Cs4IrH6 (No. 167) / r2SCAN+rVV10 / electronic density of states at the Fermi level N(EF) 0.20 per eV per atom
CuAu5Bi4 (I4) / r²SCAN / electronic density of states at the Fermi level N(EF) 0.43 per eV per atom
YMg (Cmmm) / r²SCAN / electronic density of states at the Fermi level N(EF) 0.56 per eV per atom
LaCuAu3 (No. 63) / r²SCAN / electronic density of states at the Fermi level N(EF) 0.38 per eV per atom
LaRuGe2Si (No. 107) / r²SCAN / electronic density of states at the Fermi level N(EF) 0.37 per eV per atom
MoPd4Pt4 (No. 139) / r²SCAN / electronic density of states at the Fermi level N(EF) 1.05 per eV per atom
Sc3Pd2Zn (P4/mmm) / r²SCAN / electronic density of states at the Fermi level N(EF) 0.58 per eV per atom
La4ZnGa3 (No. 139) / r²SCAN / electronic density of states at the Fermi level N(EF) 0.87 per eV per atom
Li3Hg (No. 225) / r²SCAN / electronic density of states at the Fermi level N(EF) 0.39 per eV per atom
La5Ru3Zn2 (No. 199) / r²SCAN / electronic density of states at the Fermi level N(EF) 0.45 per eV per atom
Zr4VRu5 (No. 123) / r²SCAN / electronic density of states at the Fermi level N(EF) 0.37 per eV per atom
Sc6PdBi2 (P-62m) / r²SCAN / electronic density of states at the Fermi level N(EF) 0.70 per eV per atom